{"compound": "gaseous SiMe3(OH)", "system": "name: hydroxytrimethylsilane", "method": "G0W0@ωB97X-D3(BJ)//ωB97X-D3(BJ)", "remark": "not checked against measurements", "binding energy of the occupied level numbered 10 from the HOMO, degenerate sets counted once [eV]": 22.1, "binding energy of the occupied level numbered 11 from the HOMO, degenerate sets counted once [eV]": 23.0, "binding energy of the occupied level numbered 12 from the HOMO, degenerate sets counted once [eV]": 31.0}
{"compound": "gaseous SiF3(SH)", "system": "name: trifluoro(sulfanyl)silane", "method": "G0W0@ωB97X-D3(BJ)//ωB97X-D3(BJ)", "remark": "not checked against measurements", "binding energy of the occupied level numbered 10 from the HOMO, degenerate sets counted once [eV]": 20.4, "binding energy of the occupied level numbered 11 from the HOMO, degenerate sets counted once [eV]": 24.1, "binding energy of the occupied level numbered 12 from the HOMO, degenerate sets counted once [eV]": 38.1, "binding energy of the occupied level numbered 13 from the HOMO, degenerate sets counted once [eV]": 38.9}